Computed values

formula; case; method; remark; result
AlMe3 adsorbed on bare Si(111), with adatoms and rest atoms (2×2); coverage 0.65 per nm², intact; RPBE-D3//r2SCAN+rVV10; "the same calculation in r2SCAN+rVV10 missed its lab check; counts from the monomer, though the vapour can be largely dimers; at best metastable, as a reacted form is lower in r2SCAN+rVV10"; E_ads (negative for stable adsorption) -0.95 eV
Sc(Me-amd)Cp2 adsorbed on Al/Sc-terminated Al3Sc(111); Me-amd: N,N'-dimethylacetamidinate; RPBE//rev-vdW-DF2; the same calculation in rev-vdW-DF2 missed its lab check; "adsorption energy (negative values indicate binding) 0.13 eV; formation energy (reference phases: Sc(s), CH4(g), NH3(g), H2(g)) 15.22 eV"
BH2Br* on Mo(321); -; RPBE//rev-vdW-DF2; "the same calculation in rev-vdW-DF2 missed its lab check; some starts fell apart, so it may be short-lived"; "adsorption energy (negative values indicate binding) -2.01 eV; reaction energy to form it from the gases BH3, HBr and H2 -2.81 eV"
B2H6 adsorbed on amorphous Si3N4 with 4.3 NH2 and 4.3 NH per nm²; coverage 0.86 per nm², intact; rev-vdW-DF2//r2SCAN+rVV10; "not checked against measurements; one small patch, and a learned potential made the glass; the surface is metastable, as it has a lower form; at best metastable, as a reacted form is lower in r2SCAN+rVV10"; E_ads (negative for stable adsorption) -0.37 eV
SiBrI3 adsorbed on Si-terminated NbSi2(10-12); -; rev-vdW-DF2; this method missed its lab check; "adsorption energy (negative values indicate binding) -0.89 eV; energy of formation from HBr(g), SiH4(g), HI(g) and H2(g) -3.63 eV"
adsorbed Si2Cl6 on a fluorinated monoclinic HfO2 (-111) surface carrying 18.3 F atoms per nm²; coverage 0.76 × 10¹⁴ cm⁻², molecular state; r2SCAN+rVV10; "not checked against measurements; the surface is metastable, as it has a lower form"; E_ads (negative for stable adsorption) -0.56 eV
GaEt3 adsorbed on bare InP(110); coverage 0.68 × 10¹⁴ cm⁻², molecular state; ωB97M-V//r2SCAN+rVV10; the same calculation in r2SCAN+rVV10 missed its lab check; E_ads (negative for stable adsorption) -1.49 eV
HfCl4 adsorbed on 4H-SiC(0001), with one OH on each top Si atom; coverage 1.02 per nm², intact; CCSD(T)-corrected RPA+rSE//r2SCAN+rVV10; "not checked against measurements; the cluster correction is less sure than usual; an idealized termination"; E_ads (negative for stable adsorption) -0.37 eV
AlEt3 adsorbed on Ru(0001), with a full layer of H in fcc hollows; coverage 0.99 × 10¹⁴ cm⁻², molecular state; vdW-DF2; "not checked against measurements; counts from the monomer, though the vapour can be largely dimers"; E_ads (negative for stable adsorption) -0.69 eV
PhSH adsorbed on bare W(110); coverage 0.88 × 10¹⁴ cm⁻², molecular state; r2SCAN+rVV10; "this method missed its lab check; at best metastable, as a reacted form is lower in r2SCAN+rVV10"; E_ads (negative for stable adsorption) -3.90 eV
C2H4 surface species on an Al3Ti(110) slab with aluminum termination; -; RPBE//rev-vdW-DF2; the same calculation in rev-vdW-DF2 missed its lab check; "adsorption energy (negative values indicate binding) 0.17 eV; formation energy w.r.t. CH4(g) + H2(g) 2.59 eV"
W(CO)6 adsorbed on hydroxylated bixbyite Y2O3(111), with 3.1 bridging OH per nm²; coverage 0.52 per nm², intact; RPBE-D3//r2SCAN+rVV10; not checked against measurements; E_ads (negative for stable adsorption) -1.06 eV
SiCl3CH2CHCH2 adsorbed on Co/Si-terminated CoSi2(110); -; r2SCAN+rVV10//rev-vdW-DF2; the same calculation in rev-vdW-DF2 missed its lab check; "adsorption energy (negative values indicate binding) -1.62 eV; energy of formation from CH4(g), SiH4(g), HCl(g) and H2(g) -0.96 eV"
Hf(MeCp)2Me(OMe) adsorbed on amorphous Si2N2O with 1.7 NH2, 3.4 OH and 3.4 NH per nm²; coverage 0.85 × 10¹⁴ cm⁻², molecular state; RPBE-D3//r2SCAN+rVV10; "not checked against measurements; one small patch, and a learned potential made the glass; the surface is metastable, as it has a lower form"; E_ads (negative for stable adsorption) -1.10 eV
atomic O adsorbed on hydroxylated monoclinic ZrO2(-111), with 2.3 terminal OH, 2.3 bridging OH and 2.3 H2O per nm²; coverage of 0.75 × 10¹⁴ cm⁻²; r2SCAN+rVV10; not checked against measurements; "E_ads (negative for stable adsorption) -2.60 eV; adsorption energy with respect to 1/2 O2(g) 0.23 eV"
trisilylamine adsorbed on fluorinated β-Ga2O3(010), with 2.9 terminal F and 8.7 bridging F per nm²; coverage 0.73 × 10¹⁴ cm⁻², molecular state; HSE06-D3//r2SCAN+rVV10; "not checked against measurements; the surface is metastable, as it has a lower form; at best metastable, as a reacted form is lower in r2SCAN+rVV10"; E_ads (negative for stable adsorption) -1.30 eV